the gas-phase dissociative ionization e⁻ + SeH(NEtMe) → SeH + NEtMe⁺ (rearranged) + 2 e⁻ by CCSD(T)//ωB97X-D3(BJ) (remark: not checked against measurements) => minimum energy thermochemically required for the reaction at 0 K 7.26 eV
the gas-phase dissociative electron attachment e⁻ + SiClBrI2 → SiBrI2 + Cl⁻ by CCSD(T)//ωB97X-D3(BJ) (remark: not checked against measurements) => minimum energy thermochemically required for the reaction at 0 K 0.81 eV
gas-phase ion-pair formation e⁻ + SnF4(OMe2) → SnF3(OMe2)⁺ + F⁻ + e⁻ by B2GP-PLYP-D3(BJ)//ωB97X-D3(BJ) (remark: not checked against measurements) => minimum energy thermochemically required for the reaction at 0 K 9.05 eV
gas-phase ion-pair formation e⁻ + AlMe(O2CH) → Al(O2CH)⁺ + CH3⁻ + e⁻ by B2GP-PLYP-D3(BJ)//ωB97X-D3(BJ) (remark: not checked against measurements) => minimum energy thermochemically required for the reaction at 0 K 10.08 eV
gas-phase dissociative electron attachment e⁻ + OSiMe3 → Si(O)Me2⁻ + CH3, parent molecule: trimethylsiloxyl radical by CCSD(T)//ωB97X-D3(BJ) (remark: not checked against measurements) => minimum energy thermochemically required for the reaction at 0 K 0.64 eV
AlBr⁻ + I dissociation channel of electron attachment to an isolated AlBrI molecule by ωB97M-V//ωB97X-D3(BJ) (remark: not checked against measurements) => minimum energy thermochemically required for the reaction at 0 K 1.23 eV
fragmentation of an isolated SiCl(NH3) molecule into SiCl⁻ and NH3 upon electron attachment by B2GP-PLYP-D3(BJ)//ωB97X-D3(BJ) (remark: not checked against measurements) => minimum energy thermochemically required for the reaction at 0 K -0.32 eV
the gas-phase dissociative ionization e⁻ + IrCl4 → IrCl3 + Cl⁺ + 2 e⁻ by PBE0-D3(BJ)//ωB97X-D3(BJ) (remark: not checked against measurements) => minimum energy thermochemically required for the reaction at 0 K 15.32 eV
gas-phase dissociative electron attachment e⁻ + C2F5COF → C2F5 + FCO⁻ (much stretched), parent molecule: pentafluoropropionyl fluoride by r2SCAN-D4//ωB97X-D3(BJ) (remark: not checked against measurements) => minimum energy thermochemically required for the reaction at 0 K 1.32 eV
electron-impact ion-pair formation from gas-phase PH2(NCO) giving PH(NCO)⁺ and H⁻ by r2SCAN-D4//ωB97X-D3(BJ) (remark: not checked against measurements) => minimum energy thermochemically required for the reaction at 0 K 11.13 eV
gas-phase negative ion formation via e⁻ + SbF2Br → SbFBr + F⁻ by CCSD(T)//ωB97X-D3(BJ) (remark: not checked against measurements) => minimum energy thermochemically required for the reaction at 0 K 1.48 eV
dissociative ionization of gaseous PtBr by electron impact to give Pt + Br⁺ + 2 e⁻ by ωB97M-V//ωB97X-D3(BJ) (remark: not checked against measurements; includes a large, rough spin-orbit shift; a ground state's spin is unsure) => minimum energy thermochemically required for the reaction at 0 K 14.60 eV
gas-phase dissociative electron attachment e⁻ + BMe2(OMe) → BMe2 + OCH3⁻ by B2GP-PLYP-D3(BJ)//ωB97X-D3(BJ) (remark: not checked against measurements) => minimum energy thermochemically required for the reaction at 0 K 4.31 eV
the gas-phase ion-pair formation e⁻ + GaH(AsH3) → Ga(AsH3)⁺ + H⁻ + e⁻ by CCSD(T)//ωB97X-D3(BJ) (remark: not checked against measurements) => minimum energy thermochemically required for the reaction at 0 K 7.51 eV
the gas-phase dissociative ionization e⁻ + MoOCl(OMe) → MoCl(OMe)⁺ + O + 2 e⁻ by CCSD(T)//ωB97X-D3(BJ) (remark: not checked against measurements; some of this molecule's thresholds have a large triples correction) => minimum energy thermochemically required for the reaction at 0 K 14.19 eV
the gas-phase dissociative ionization e⁻ + SiMeF2 → SiF2⁺ + CH3 + 2 e⁻ by PBE0-D3(BJ)//ωB97X-D3(BJ) (remark: not checked against measurements) => minimum energy thermochemically required for the reaction at 0 K 12.56 eV
gas-phase dissociative ionization e⁻ + TiCpMe3 → TiMe3⁺ + Cp + 2 e⁻ by ωB97M-V//ωB97X-D3(BJ) (remark: not checked against measurements) => minimum energy thermochemically required for the reaction at 0 K 10.65 eV
fragmentation of an isolated Rh(PF3)2 molecule into Rh(PF3)⁻ and PF3 upon electron attachment by r2SCAN-D4//ωB97X-D3(BJ) (remark: not checked against measurements) => minimum energy thermochemically required for the reaction at 0 K 0.33 eV
gas-phase electron-impact dissociative ionization e + SnCl3(NH2) → SnCl2(NH2)⁺ + Cl + 2e by r2SCAN-D4//ωB97X-D3(BJ) (remark: not checked against measurements) => minimum energy thermochemically required for the reaction at 0 K 11.63 eV
electron-induced dipolar dissociation of gaseous BF(OH) into BF⁺ and OH⁻ by ωB97M-V//ωB97X-D3(BJ) (remark: not checked against measurements) => minimum energy thermochemically required for the reaction at 0 K 13.29 eV
gas-phase dissociative ionization e⁻ + SiH3Ph → SiH3⁺ + Ph + 2 e⁻ by B2GP-PLYP-D3(BJ)//ωB97X-D3(BJ) (remark: not checked against measurements) => minimum energy thermochemically required for the reaction at 0 K 12.18 eV
the gas-phase dissociative electron attachment e⁻ + Si(OMe)(OEt) → Si(OMe)⁻ + OEt by B2GP-PLYP-D3(BJ)//ωB97X-D3(BJ) (remark: not checked against measurements; a structure keeps a stray imaginary mode) => minimum energy thermochemically required for the reaction at 0 K 4.36 eV
Re(NH2)⁻ + O dissociation channel of electron attachment to an isolated ReO(NH2) molecule by r2SCAN-D4//ωB97X-D3(BJ) (remark: not checked against measurements; a structure keeps a stray imaginary mode) => minimum energy thermochemically required for the reaction at 0 K 6.54 eV
gas-phase ion-pair formation e⁻ + nOctSH → CH3CH2CH2CH2CH2CH2CH2CH2S⁺ (rearranged) + H⁻ + e⁻, parent molecule: 1-octanethiol by PBE0-D3(BJ)//ωB97X-D3(BJ) (remark: not checked against measurements) => minimum energy thermochemically required for the reaction at 0 K 9.50 eV
gas-phase ion-pair formation e⁻ + SiH3(Me-amd) → SiH3⁺ + Me-amd⁻ + e⁻, Me-amd: N,N'-dimethylacetamidinato by B2GP-PLYP-D3(BJ)//ωB97X-D3(BJ) (remark: not checked against measurements) => minimum energy thermochemically required for the reaction at 0 K 10.24 eV
gas-phase dissociative electron attachment e⁻ + Ni(CO)3(NCMe) → Ni(CO)3⁻ + MeCN, NCMe: acetonitrile by ωB97M-V//ωB97X-D3(BJ) (remark: not checked against measurements; the double hybrid and the other functionals disagree) => minimum energy thermochemically required for the reaction at 0 K -0.38 eV
the gas-phase dissociative electron attachment e⁻ + SbH2(SiMe3) → SbH(SiMe3)⁻ + H by B2GP-PLYP-D3(BJ)//ωB97X-D3(BJ) (remark: not checked against measurements) => minimum energy thermochemically required for the reaction at 0 K 1.20 eV
gas-phase dissociative ionization e⁻ + W(iPr)Cl5 → W(iPr)Cl4⁺ + Cl + 2 e⁻ by B2GP-PLYP-D3(BJ)//ωB97X-D3(BJ) (remark: not checked against measurements; a ground state's spin is unsure) => minimum energy thermochemically required for the reaction at 0 K 9.90 eV
gas-phase dissociative electron attachment e⁻ + ZrMe(OMe) → Zr(OMe)⁻ + CH3 by B2GP-PLYP-D3(BJ)//ωB97X-D3(BJ) (remark: not checked against measurements; a ground state's spin is unsure; spin-contaminated) => minimum energy thermochemically required for the reaction at 0 K 2.54 eV
BO + Br⁺ + 2e⁻ channel in the electron ionization of gas-phase BOBr by PBE0-D3(BJ)//ωB97X-D3(BJ) (remark: not checked against measurements) => minimum energy thermochemically required for the reaction at 0 K 16.16 eV
gas-phase electron-impact dissociative ionization WF5(SH) + e⁻ → SH⁺ + WF5 + 2e⁻ by r2SCAN-D4//ωB97X-D3(BJ) (remark: not checked against measurements) => minimum energy thermochemically required for the reaction at 0 K 13.04 eV
gas-phase electron-impact dissociative ionization e + GeCl3(OAc) → GeCl3⁺ + OAc + 2e by PBE0-D3(BJ)//ωB97X-D3(BJ) (remark: not checked against measurements) => minimum energy thermochemically required for the reaction at 0 K 12.03 eV